ordered Hf0.5Zr0.5N [Pmmn], (001)-oriented surface, 5.5-Å-thick slab
functional: PBE
density of states within about 0.2 eV of the Fermi energy: 0.396 states/eV per atom

CdLi [Fd-3m], point defect Ga_Li, sublattice concentration 1/16
functional: LDA
lattice parameter a: 6.479 Å
⟨d⟩ from the doped site to its 8 NNs: 2.782 Å
lattice volume change on a per-atom basis: 0.116 %

GeSb2Se2Te2 [R3m], sheet, 1 layer
functional: HSE06
remark: doubtful: the gap is so narrow that the bands may be crossed or inverted
calculated lowest direct bandgap: 0.061 eV

NiRu2 [P-3m1], point defect Ag_Ni, x_Ag = 25%
functional: LDA
density of states within about 0.4 eV of the Fermi energy: 1.196 states/eV per atom